crystal	functional	remark	Young's modulus E [GPa]	CN_avg	mean nearest-neighbour bond distance [Å]	E_form [eV/atom]	p [GPa]
H46B35N14Si5 glass (1.932 g/cc)	r2SCAN+rVV10	a learned potential made the glass	133	4.84	1.726	-0.236	8.8
C78H22 glass (2.841 g/cc)	r2SCAN+rVV10	a learned potential made the glass	568	3.71	1.509	0.427	20